DFT results

ordered InP0.25As0.25Sb0.5 (P3m1), neutral antimony on the phosphorus site (Sb_{P}), biaxially strained by -0.75% in the (0001) plane (ordered-cell indices), supercell of 32 atoms
functional: HSE03
theoretical gap between filled and empty levels: 0.000 eV

ordered In0.5Ga0.5S (P63mc), atomically thin sheet, layer number N = 1
functional: rVV10
hole mass (harmonic mean over directions): 3.275 m_e

diarsenic triselenide (As2Se3) (C2/m), atomically thin sheet, 2-layer slab
functional: HSE06
theoretical smallest direct gap: 1.249 eV
experimental value: bulk As2Se3 (phase not stated): smallest direct gap 2.2 eV (single crystal, optical absorption and photoconduction)

ZrPtSi2 (Pmma), neutral zirconium on the platinum site (Zr_{Pt}), 32-atom supercell
functional: PBE
density of states within about 0.4 eV of the Fermi level: 0.475 states/eV per atom